DFT results

When PtSiGe (I-4) is calculated with TM (remark: doubtful: it includes the strain energy of another functional's geometry), the energy relative to the P4/nmm order is 15.76 meV/atom.